DFT results

A neutral O interstitial defect in elemental selenium (Se) (space group No. 152) (under -0.8% of biaxial strain in the (0001) plane, 27-atom cell, from the pure elements) was studied in PBE+D3(BJ) (remark: doubtful: it includes the strain energy of another functional's geometry), where its formation enthalpy equals 0.0 eV. Neutral Si on the Sn site in SnSi2C3 (space group No. 156) (54-atom cell, from the pure elements) was studied in DFT (PBEsol), where its formation enthalpy equals -2.7 eV. Within DFT (PBE), neutral Hf on the Ti site in HfTiS4 (space group No. 7) (24-atom cell, from the pure elements) is found to have a formation enthalpy of -0.9 eV. A neutral N-site vacancy (next to 2 Al, 2 In and 2 Sc) in Sc2InAl3N6 (space group No. 8) (36-atom cell, from the pure elements) was studied in DFT (r2SCAN), where its formation enthalpy equals 3.4 eV.